Simulation summary

Ti₂W₅C₃N₄ (space group P3m1, #156) by PBEsol+DMFT => largest long-lived d-shell local moment in the paramagnetic state 0.186 Bohr magnetons, max. d-shell μ_inst 1.532 Bohr magnetons
Mo₂P (dimolybdenum phosphide) (space group I4/mcm, #140) by PBEsol+DMFT => largest long-lived d-shell local moment in the paramagnetic state 0.125 Bohr magnetons, max. d-shell μ_inst 1.758 Bohr magnetons, quasiparticle mass enhancement factor m*/m_b 1.126
Nb₄W₅ (space group I4/mmm, #139), (100) surface plane, 9.6 Å thick film by PBEsol+DMFT => largest long-lived d-shell local moment in the paramagnetic state 0.266 Bohr magnetons, max. d-shell μ_inst 1.830 Bohr magnetons, quasiparticle mass enhancement factor m*/m_b 1.071
Ba₄RhAu (space group P4/mmm, #123) by PBEsol+DMFT => largest long-lived d-shell local moment in the paramagnetic state 0.000 Bohr magnetons, max. d-shell μ_inst 0.872 Bohr magnetons, quasiparticle mass enhancement factor m*/m_b 1.008
D019 Ni₃In, (0001) surface plane, 8.3 Å thick film by PBEsol+DMFT => largest long-lived d-shell local moment in the paramagnetic state 0.318 Bohr magnetons, max. d-shell μ_inst 1.012 Bohr magnetons, quasiparticle mass enhancement factor m*/m_b 2.179
Co₇Ga (space group Fm3̄m, #225) by PBEsol+DMFT => largest long-lived d-shell local moment in the paramagnetic state 0.799 Bohr magnetons, max. d-shell μ_inst 1.663 Bohr magnetons
CuBC4N4 (space group P-43m), Ni substituting for Cu, 1 in 4 by PBEsol+DMFT => largest long-lived d-shell local moment in the paramagnetic state 0.921 Bohr magnetons, max. d-shell μ_inst 1.071 Bohr magnetons
Ta₂NbV₃N₆ (space group P6̄, #174) by PBEsol+DMFT => largest long-lived d-shell local moment in the paramagnetic state 0.141 Bohr magnetons, max. d-shell μ_inst 1.732 Bohr magnetons